{"compound": "Fe4CdB4Pb", "space_group": "Cmmm", "method": "PBEsol", "theoretical energy gap [eV]": 0.0}